First-principles data

Within optB88-vdW, Zr3TaC2N2 [R-3m] is found to have a density of states within about 0.4 eV of the Fermi level of 0.307 states/eV per atom.

Nb substituting for Hf in Hf2AlGe4 [P-4m2] (1 in 8) was studied in HISS, where its density of states within about 0.4 eV of the Fermi level equals 0.206 states/eV per atom.

Within MS-B86bl, an Ag-for-Ir substitution (Ag_Ir) in Mg2IrAl3 [R-3m, No. 166] (1 in 8) is found to have a density of states within about 0.4 eV of the Fermi level of 0.360 states/eV per atom.

Within HSE06, a neutral Ga-on-Al antisite defect (Ga_Al) (next to 1 N) in Ga3Al3NAs5 [Pm, No. 6] (24-atom cell) is found to have a density of states within about 0.4 eV of the Fermi level of 0.008 states/eV per atom.

A N-for-C substitution (N_C) in LuB2C [Pbam, No. 55] (1 in 8) was studied in MS1, where its density of states within about 0.4 eV of the Fermi level equals 0.181 states/eV per atom.

A neutral vacant Zr site (Va_Zr) (site 2 of 5) in Hf2Zr5C3N4 [Cm, No. 8] (42-atom cell) was studied in HSE06, where its density of states within about 0.4 eV of the Fermi level equals 0.192 states/eV per atom.

Within r2SCAN, a neutral W vacancy (next to 4 Ta and 4 W) in Ta2W3 [R-3m] (35-atom cell) is found to have a density of states within about 0.4 eV of the Fermi level of 0.543 states/eV per atom.

A Mn-for-Ni substitution (Mn_Ni) in ZrNi2Si2 [I4/mmm, No. 139] (1 in 10) was studied in r2SCAN, where its density of states within about 0.4 eV of the Fermi level equals 0.545 states/eV per atom.

Within HSE06, an In-for-Sc substitution (In_Sc) (8-fold site) in Sc5Sb3S [P63/mcm, No. 193] (5% In) is found to have a density of states within about 0.4 eV of the Fermi level of 0.529 states/eV per atom.

Within r2SCAN, a neutral vacant Zn site (Va_Zn) in Ir2Zn2B [P4/mbm, No. 127] (40-atom cell) is found to have a density of states within about 0.4 eV of the Fermi level of 0.316 states/eV per atom.

Ge substituting for Si (site 3 of 3) in Ti3MoSi4 [Cmc21] (12.5% Ge) was studied in TPSS, where its density of states within about 0.4 eV of the Fermi level equals 0.586 states/eV per atom.

Fe3PtPdNi3 [P4mm, No. 99] was studied in r2SCAN, where its density of states within about 0.4 eV of the Fermi level equals 0.729 states/eV per atom, its spin polarisation near the Fermi level equals -61.93 % and its largest spin moment on one atom equals 3.263 μB.

La6CoZn2 [P-62m] was studied in WC, where its density of states within about 0.4 eV of the Fermi level equals 1.239 states/eV per atom.

Nb substituting for In in Ni3In [P63/mmc] (1 in 6) was studied in HSE03, where its density of states within about 0.4 eV of the Fermi level equals 0.421 states/eV per atom and its largest spin moment on one atom equals 0.684 μB.

A neutral vacant Co site (Va_Co) in Sc2IrCo [Fm-3m, No. 225] (32-atom cell) was studied in HSE06, where its density of states within about 0.4 eV of the Fermi level equals 0.405 states/eV per atom, its spin polarisation near the Fermi level equals -11.49 %, its net spin moment of the cell equals 3.764 μB and its largest spin moment on one atom equals 1.755 μB.

A neutral Mg-on-Y antisite in Mg2YAu [F-43m] (32-atom cell) was studied in PBEsol, where its density of states within about 0.4 eV of the Fermi level equals 0.513 states/eV per atom.

Within HSE06, a Ta-for-Mo substitution (Ta_Mo) in Nb2MoSi2 [P4/mbm, No. 127] (1 in 6) is found to have a density of states within about 0.4 eV of the Fermi level of 0.454 states/eV per atom.

SrY2Al9 [R-3m] was studied in HSEsol, where its density of states within about 0.4 eV of the Fermi level equals 0.365 states/eV per atom.

A neutral vacant Ta site (Va_Ta) (site 2 of 2) in Ta3WTi2C6 [P-1, No. 2] (24-atom cell) was studied in LDA, where its density of states within about 0.4 eV of the Fermi level equals 0.290 states/eV per atom.

Within PBEsol, a neutral vacant N site (Va_N) (site 4 of 4) in Zr4VCN4 [P1, No. 1] (30-atom cell) is found to have a density of states within about 0.4 eV of the Fermi level of 0.409 states/eV per atom.

An O-for-N substitution (O_N) (site 2 of 2) in Ga6N2PAs3 [P1, No. 1] (1 in 4) was studied in r2SCAN, where its density of states within about 0.4 eV of the Fermi level equals 0.108 states/eV per atom.

2H-niobium disulfide [P63/mmc, No. 194] was studied in HSE06+D3(BJ), where its density of states within about 0.4 eV of the Fermi level equals 0.593 states/eV per atom.

Within HSE06, a neutral Al-on-Ag antisite defect (Al_Ag) (next to 2 Ag, 6 Al and 4 Co) in Co3Ag2Al3 [C2, No. 5] (32-atom cell) is found to have a density of states within about 0.4 eV of the Fermi level of 0.221 states/eV per atom, a spin polarisation near the Fermi level of -3.49 %, a net spin moment of the cell of 19.82 μB and a largest spin moment on one atom of 1.840 μB.

A neutral Ir-on-Zr antisite defect (Ir_Zr) in BaZrIr [P4/nmm, No. 129] (24-atom cell) was studied in r2SCAN, where its density of states within about 0.4 eV of the Fermi level equals 0.830 states/eV per atom.